Computed values

formula; symmetry; system; measured; method; remark; result
orthorhombic NbAlO4; Pnc2; -; -; HSE03; -; calculated smallest direct gap 4.607 eV
tetragonal Nb2ZrBa3O9; P4/mmm; -; -; SevenNet-l3i5 (machine-learned potential); without LO-TO splitting; top optical phonon 519 cm⁻¹
monoclinic ordered Si1.5Ge1.5N4; Pm; (001) biaxial strain, ε = -1.2%; -; PBE; -; "longest distance from Si to its first shell of neighbours 1.766 Å; strain normal to the (001) plane 0.876 %"
orthorhombic ordered Sn0.5Si0.5O2; C2221; ε_[100] = +1.6%, uniaxial; -; SevenNet-l3i5 (machine-learned potential); -; volume 17.7 Å³ per atom
orthorhombic ordered PbS0.25Se0.75; Pmmm; -; -; r2SCAN+rVV10; -; calculated band gap 0.48 eV
rocksalt NaF; -; (111) biaxial strain, ε = -1%; "unstrained NaF (villiaumite, Fm-3m): a = 4.619 Å; unstrained NaF (villiaumite, cubic, Fm-3m): density = 2.79 g/cm³"; PBE; -; "lattice constant a 4.676 Å; density 2.728 g/cm³; mean distance to the nearest neighbour 2.338 Å; shortest distance from Na to its first shell of neighbours 2.338 Å; longest distance from Na to its first shell of neighbours 2.338 Å; strain normal to the (111) plane 0.682 %"
trigonal Zn3Hg3S5Te; P3m1; -; -; PET-OMAD-S (machine-learned potential); -; volume 23.5 Å³ per atom
Ni2TeO6; P42/mnm; -; -; PW91; -; density of states within about 0.4 eV of the Fermi level 0.407 states/eV per atom